DFT results

TPSS gives Ca2PdAu (Fm-3m) an electronic density of states near the Fermi level (within about 0.2 eV) of 0.461 states/eV per atom and a mean magnitude of the group velocity on the Fermi surface of 6.828 10⁵ m/s.
r²SCAN+SOC gives AgSn (Amm2) an electronic density of states near the Fermi level (within about 0.2 eV) of 0.307 states/eV per atom.
PBEsol+SOC gives BaCoCuP2 (No. 119) an electronic density of states near the Fermi level (within about 0.2 eV) of 0.788 states/eV per atom.
DFT-LDA predicts that SrZn2GaSi (I4mm) has an electronic density of states near the Fermi level (within about 0.2 eV) of 0.223 states/eV per atom.
DFT (PBEsol) predicts that BaGe2Sn3 (No. 191) has an electronic density of states near the Fermi level (within about 0.2 eV) of 0.447 states/eV per atom, a polycrystalline shear modulus in the Voigt-Reuss-Hill approximation of 11.97 GPa, a Young's modulus (Voigt–Reuss–Hill average) of 33.10 GPa, an elastic modulus C11 of 63.89 GPa, an elastic modulus C12 of 38.59 GPa and an elastic modulus C13 of 32.63 GPa.
DFT-LDA predicts that TaB (No. 63) ([001] axis strained by +1.5%, remaining dimensions unchanged) has an electronic density of states near the Fermi level (within about 0.2 eV) of 0.212 states/eV per atom and a mean magnitude of the group velocity on the Fermi surface of 6.399 10⁵ m/s.
DFT-LDA gives CrMn2Ru (No. 225) (remark: doubtful) an electronic density of states near the Fermi level (within about 0.2 eV) of 1.470 states/eV per atom, a mean magnitude of the group velocity on the Fermi surface of 2.144 10⁵ m/s, a spin polarization near the Fermi level of 56.39 % and a maximum local spin moment of 1.897 μ_B.
HSE12s predicts that Si5C2Ge3 (R3m) (at 6 GPa) has an electronic density of states near the Fermi level (within about 0.2 eV) of 0.102 states/eV per atom.